First-principles data

crystal & symmetry & system & theory & remark & result \\
\hline
BaMgAsF & P4/nmm & Mg vacancy, in the growth that favours it most & r2SCAN with HSE06 band edges & further charges may be stable & defect formation energy ΔHD,q (q = +2, EF = EV) 1.62 eV; defect formation energy ΔHD,q (q = 0, EF = EV) 2.44 eV; defect formation energy ΔHD,q (q = -1, EF = EV) 2.64 eV; defect formation energy ΔHD,q (q = -2, EF = EV) 3.39 eV \\
half-Heusler YbPtSb & - & (110) face, terminated by YbPtSb over YbPtSb & DFT (r2SCAN) & - & sphere-integrated magnetic moment of the topmost ytterbium atoms 0.29 Bohr magnetons \\
monoclinic Bi3In5S12 & C2/m, monoclinic & tin substituting for bismuth, crystallographic site 4i, (x, y, z) = (0.45, 0, 0.29) & r2SCAN with HSE06 band edges & - & luminescence band width at 300 K for capture of an electron by the defect with charge 0 0.40 eV \\
NiP2O6 & C2/c & (110) surface, ending in half a plane of Ni over Ni and O, from the bulk band edges & r2SCAN+U & - & E_vac − E_CBM 3.03 eV \\
orthorhombic Ga5P3Se3 & Pmm2, orthorhombic & selenium-on-gallium antisite defect, Wyckoff site 2h, x = 0.5, y = 0.16, z = 0.5, growth conditions giving the lowest defect formation energy & r2SCAN with HSE06 band edges & further charges may be stable & defect formation energy at mid-gap 2.50 eV \\
CaMgGe2O6 & C2/c & Ca vacancy & r2SCAN with HSE06 band edges & - & number of singly occupied orbitals in the -1 charge state 1; number of singly occupied orbitals in the -2 charge state 0.00 \\
Na3Ca2BiO6 & Fddd & (103) surface, ending in O over Na3Ca2BiO4 & DFT (r2SCAN) & - & out-of-plane displacement of outer oxygen atoms (positive away from the slab centre) -0.12 Å \\
hexagonal La4NS3Cl3 & P6_3mc, hexagonal & neutral vacancy on the lanthanum sublattice, 6c position, (x, y, z) = (0.2, 0.8, 0.46), lanthanum-rich environment & DFT (r2SCAN) & - & E_form 7.89 eV \\
tetragonal Sr2SiO3Cl2 & I4/m, tetragonal & (101) face, terminated by half a layer of Cl over Sr, OCl, Sr, Cl, O, half a layer of Cl and SrSi, from the bulk band edges & DFT (r2SCAN) & - & valence band maximum below the vacuum level 7.78 eV \\
monoclinic Sc2(SeO3)2(SeO4) & P2_1/c, monoclinic & vacancy on the oxygen sublattice, 4e (0.27, 0.72, 0.88), μi from equilibrium with the host's decomposition phases & r2SCAN with HSE06 band edges & further charges may be stable; From another starting structure this defect rearranged the whole cell, so a lower form exists, its energies are upper limits, and its levels may be wrong & defect formation energy ΔHD,q (q = +1, EF = EV) -0.10 eV; defect formation energy ΔHD,q (q = 0, EF = EV) 0.62 eV \\
monoclinic Ti5S8 & C2/m, monoclinic & (20-1) face, terminated by 4 S over 4 Ti and, on the other side, terminated by Ti over 4 S & DFT (r2SCAN) & - & mean E_surf 0.69 J/m2; isotropic part of the mean tensile surface stress -0.4 N/m \\
tetragonal BaCa4Cu2N4 & P4/ncc, tetragonal & (100) face, terminated by half a layer of Ba over CaN, from the bulk band edges & hybrid DFT (HSE06) & - & valence band maximum below the vacuum level 2.34 eV \\